First-principles data

amorphous Al2O3 film on amorphous InGa3Zn2O8, Al atom (bonded to 5 O at 1.80 to 1.99 Å; 3.2 Å from the defect's centre; 0.1 Å into the amorphous InGa3Zn2O8 from the interface) at an O vacancy with added S (charge +2; 1.4 Å into the amorphous InGa3Zn2O8 from the interface) in a stack by r²SCAN ΔSCF on HSE06 geometries (remark: atoms' shifts narrowly missed their lab check; one small model of the interface; includes a wider rearrangement of the stack; an unsure alignment; atoms move off their sites; the frozen core made Al's shifts 12% off in test molecules) → ΔE_B(Al 2p) relative to the same atom in the defect-free system 1.10 eV
amorphous Al2O3 film on amorphous In3GaZn2O8, Al atom (bonded to 4 O at 1.73 to 1.85 Å; 2.1 Å from the defect's centre; 5.1 Å into the amorphous Al2O3 from the interface) at an O vacancy (charge +2; 5.2 Å into the amorphous Al2O3 from the interface) in a stack by PBEsol ΔSCF on HSE06 geometries (remark: atoms' shifts narrowly missed their lab check; one small model of the interface; includes a wider rearrangement of the stack; the frozen core made Al's shifts 12% off in test molecules; not converged with the cell's size) → Al 2p BE shift (reference: mean peak position inside the amorphous Al2O3, defect absent) 0.60 eV, Al 2p initial-state shift with respect to the average binding energy in the interior of the amorphous Al2O3 without the defect 0.50 eV